Computed values

Crystal, Space group, Case, Theory, Remark, Result
Cu1 In1 O8 W2, "P2, No. 3", "neutral point defect Va(W) (site 2 of 2), supercell size: 24 atoms", DFT-r2SCAN, -, calculated largest energy gap near the Fermi level 1.673 eV; calculated HOMO-LUMO gap 0.208 eV
(001) Ag1 Hf1 Sc1 surface, "Pnma, No. 62", 18.1 Å thick layer, DFT (LDA), doubtful: it includes the strain energy of another functional's geometry, surface formation energy 2.46 J m-2
(100) Ga3 Mn1 surface, "P4_2/mnm, No. 136", 12.3 Å thick layer, DFT-PBEsol, -, average nearest-neighbour interatomic distance 2.394 Å; extent of the slab's atomic coordinates along the surface normal 10.71 Å; smallest interatomic separation 2.242 Å
(001) Na4 Se4 Sn1 surface, "P-42_1c, No. 114", 7.3 Å thick layer, DFT-r2SCAN, -, EA 3.75 eV
Al3 As1 P2 S3 Zn3, "Cm, No. 8", -, PET-OMat-S (machine-learned potential), -, polycrystalline transverse sound velocity 3.417 km s⁻¹; Θ_D (elastic) 410.2 K
(010) Al1 Nb5 surface, "Cmmm, No. 65", 6.8 Å thick layer, DFT-r2SCAN, -, D(E) averaged from about 0.2 eV below to about 0.2 eV above E_F 1.468 states/eV per atom
Y3Sb2Te, -, "(10-10) film, about 11 Å thick ({211} on the underlying cubic axes), with Sc for the outermost Y", DFT-r2SCAN, -, vacuum work function 3.93 eV
Cd1 Hg1 Se2 Te2 Zn2, "C2, No. 5", -, DFT-PBEsol, -, cell volume per atom 28.1 Å³/atom
Al1 Ga2 Hf2, "P4/mbm, No. 127", "point defect Ti(Hf), 1 of 16 replaced", DFT-r2SCAN, -, substitution energy E_sub 0.27 eV
stannite copper cadmium tin selenide, "I-42m, No. 121", "point defect Rh(Sn), 1 of 4 replaced", DFT-r2SCAN, -, length of lattice vector a 5.829 Å; unit-cell edge length c 11.31 Å; mean distance between the dopant and its 4 nearest neighbours 2.391 Å; lattice volume change on a per-atom basis -2.157 %
(001) Mo2 V7 W2 surface, "C2/m, No. 12", 17.1 Å thick layer, r2SCAN+rVV10, -, calculated band gap E_g 0.00 eV
(11-20) As1 Li6 Sb1 surface, "P-6m2, No. 187", 9.0 Å thick layer, SevenNet-0 (machine-learned potential), -, surface formation energy 0.46 J m-2
(110) Ca1 Pd2 Sb1 surface, "Pnma, No. 62", 7.8 Å thick layer, r2SCAN+SOC, doubtful: it includes the strain energy of another functional's geometry, surface formation energy 0.94 J m-2
(001) Au1 La2 surface, "Pnma, No. 62", 18.8 Å thick layer, r2SCAN+SOC, -, vacuum work function 2.55 eV
4H-NbSe2, P-6m2, "P substituting for Se (site 1 of 4), 1 in 24", rev-vdW-DF2, -, substitution energy E_sub 1.31 eV
C2 Ge2 Si3 Sn1, "Fmm2, No. 42", "neutral point defect Ge(Si) (site 2 of 2), supercell size: 32 atoms", DFT-HSE06, "doubtful: the cells may differ in a second way, such as a distortion that only some of them made, so their differences needn't come from the stated change", D(E) averaged from about 0.4 eV below to about 0.4 eV above E_F 0.152 states/eV per atom
Hf2Ta2AlC3, P63/mmc, -, DFT-r2SCAN, -, length of lattice vector a 3.189 Å; unit-cell edge length c 24.43 Å
As3 Ba2 Pd3, "Immm, No. 71", "point defect Ca(Ba) (next to 8 As and 6 Pd), 1 of 8 replaced", DFT-r2SCAN, -, substitution energy E_sub 0.30 eV
(10-10) Ti1 V2 surface, "P6_3/mmc, No. 194", 8.7 Å thick layer, DFT-r2SCAN, -, surface formation energy 2.12 J m-2
(001) silver orthosilicate surface, "P4_2/n, No. 86", 7.0 Å thick layer, DFT-r2SCAN, -, EA 5.81 eV
(110) Au1 Ga2 La3 surface, "P4/mmm, No. 123", 10.6 Å thick layer, DFT-r2SCAN, -, average nearest-neighbour interatomic distance 3.141 Å; extent of the slab's atomic coordinates along the surface normal 8.034 Å; smallest interatomic separation 3.068 Å
In1 Sn3, "I4/mmm, No. 139", "point defect Ge(In), 1 of 8 replaced", DFT-HSE06, -, substitution energy E_sub 0.53 eV
ScTa6Nb2, Immm, -, DFT (LDA), -, calculated band gap E_g 0.00 eV
(100) As1 Sc5 Se5 surface, "C2/m, No. 12", 17.1 Å thick layer, DFT-HSE06, doubtful: it includes the strain energy of another functional's geometry, surface formation energy 1.29 J m-2